At the PET-OMat-S (machine-learned potential) level, LuNi4Ga [F-43m, no. 216] shows an isotropic aggregate VP of 4.630 km/s, a polycrystalline shear wave velocity of 2.269 km/s and a Debye temperature from elastic wave velocities of 319.4 K.
According to PBEsol, IrWO5 [Amm2] (remark: without LO-TO splitting) has a highest-frequency Γ mode without LO–TO splitting of 943 cm⁻¹.
According to r2SCAN+rVV10, Pb4CdSTe4 [R-3m, no. 166] (+3% uniaxial strain parallel to [1-100]) has a calculated direct gap Eg,dir of 0.874 eV.
At the PBEsol level, ZnPd5Al4 [P4/mmm, no. 123] shows a bulk modulus B of 169 GPa.
At the PET-MAD-S 1.6 (machine-learned potential) level, ScZr2N3 [Immm, no. 71] shows a GH of 151.9 GPa, an E_VRH of 370.2 GPa, a ν_VRH of 0.218, an isotropic aggregate VP of 8.183 km/s, a polycrystalline shear wave velocity of 4.912 km/s and a Debye temperature from elastic wave velocities of 709.8 K.
At the SCAN level, TaPt2SSe5 [P3m1, no. 156] (remark: doubtful: it includes the strain energy of another functional's geometry) shows a formation enthalpy of -0.60 eV/atom.
At the HSE06 level, ZrV5N6 [P-3m1, no. 164] (remark: doubtful: it includes the strain energy of another functional's geometry) shows a formation enthalpy of -1.08 eV/atom.
At the rVV10 level, Pt4S2Se5Te [P3m1, no. 156] (under biaxial strain of +1.5% in the (0001) plane, other dimensions fixed) shows a calculated E_gap of 0.00 eV.